Computed values

[harmonic transition-state theory on RPBE//rev-vdW-DF2] reaction Mo(N(CH3)2)4* → Mo(CH3NCH2)(N(CH3)2)3* + H* on Mo(110) precovered with 4.6 NH per nm², 1.75 nm² of surface per periodic cell (remark: may be too fast, as any rise to the separated fragments isn't counted; the reactant is unbound in this method, so this means little): base-10 logarithm of the forward reaction rate constant in s⁻¹ at 200 °C = 9.6, base-10 logarithm of the forward reaction rate constant in s⁻¹ at 300 °C = 10.2, base-10 logarithm of the forward reaction rate constant in s⁻¹ at 400 °C = 10.6
[LAK on r2SCAN geometries] a-InGaZnO4 (cooling rate 270 K/ps), O atom (bonded to 2 In, 1 Ga and 1 Zn; 3.55 Å from the defect) at interstitial H (charge +1; as a hydroxyl; nearest metals Zn at 2.5 Å, Zn at 2.5 Å, In at 2.7 Å, Ga at 3.0 Å and Ga at 3.0 Å) (remark: such values missed their lab check; a learned potential made the glass): ¹⁷O quadrupolar coupling constant C_Q = 5.15 MHz
[r2SCAN] non-crystalline In–Ga–Zn oxide with [In]:[Ga]:[Zn] = 3:1:1, O atom (neighbours Ga at 1.95 Å (which has 5 O), Zn at 2.00 Å (4 O), In at 2.10 Å (5 O), In at 2.35 Å (6 O)), no defects, quench #2 (remark: not checked against measurements; a learned potential made the glass): O 1s binding energy shift without final-state effects, relative to the O average in the defect-free film = 0.43 eV
[r2SCAN+rVV10] methyl-functionalized amorphous SiO2 (model of SiOCH) with 2.8 Si-CH3/nm² and 1.4 OH/nm², reaction OH* + BuSH → SBu* + H2O (BuSH = butanethiol), cell footprint 1.45 nm² (remark: one patch of a glass that a learned potential made; the slab may have a lower form): d_TS(H–O) of the bond formed in the reaction = 1.11 Å, d_TS(Si–S) of the bond formed in the reaction = 2.40 Å, d_TS(S–H) of the bond cleaved in the reaction = 1.76 Å, d_TS(Si–O) of the bond cleaved in the reaction = 1.80 Å, lower bound on the saddle-point imaginary frequency = 568 1/cm, zero-point energy of the transition state less that of the separated reactants = 0.00 eV